Al2PAs [P-4m2], +2% biaxial strain in the (001) plane, other dimensions held by DFT (r2SCAN) -> hole mass (harmonic mean over directions) 0.301 m_e, energy relative to the unstrained cell 9.716 meV/atom, mean in-plane stress, positive in tension 3.493 GPa
ScAlN2 [P-4m2], -0.75% biaxial strain in the (100) plane by GLLB-SC -> hole mass (harmonic mean over directions) 2.081 m_e
rock-salt RbI [Fm-3m], at 2 GPa by DFT (PBE) -> hole mass (harmonic mean over directions) 0.898 m_e
SrGaSnH [P3m1] by LAK -> hole mass (harmonic mean over directions) 0.085 m_e
Y2InN3 [P-3m1] by optB88-vdW (remark: doubtful) -> hole mass (harmonic mean over directions) 0.567 m_e
HfSiC2 [P3m1] by DFT (PBE) -> hole mass (harmonic mean over directions) 0.891 m_e
InBN2 [P-4m2] by DFT (PBEsol) -> hole mass (harmonic mean over directions) 0.302 m_e, shear modulus (Hill average) 114.1 GPa, Young's modulus (Hill average) 291.7 GPa, elastic constant C11 398.5 GPa, elastic constant C12 73.12 GPa
ZrCO4 [I41/amd] by DFT (LDA) -> hole mass (harmonic mean over directions) 2.123 m_e, shear modulus (Hill average) 120.3 GPa, Young's modulus (Hill average) 309.0 GPa, elastic constant C11 438.1 GPa, elastic constant C12 31.87 GPa
ScInGaN3 [P3m1] by DFT (r2SCAN) -> hole mass (harmonic mean over directions) 0.667 m_e
InI [Cmcm] by DFT (PBEsol) -> hole mass (harmonic mean over directions) 0.190 m_e, shear modulus (Hill average) 11.07 GPa, Young's modulus (Hill average) 28.26 GPa, Poisson's ratio (Hill average) 0.276, longitudinal speed of sound in a polycrystal 2.486 km/s
Al2BP3 [I-4m2] by DFT (LDA) -> hole mass (harmonic mean over directions) 0.328 m_e
MgHgS2 [P-4m2], +1% biaxial strain in the (001) plane by DFT (PBE) -> hole mass (harmonic mean over directions) 0.358 m_e, energy relative to the unstrained cell 0.694 meV/atom, mean in-plane stress, positive in tension 0.465 GPa